formula, theory, remark, barrier height ΦBn [eV], barrier height ΦBp [eV]
P6/mmm LaCu2(10-10) on Pnma LaYO3(100), r2SCAN+rVV10 with HSE06 band edges, this method failed a lab check: a barrier's change between two metals on one substrate, 2.14, 4.22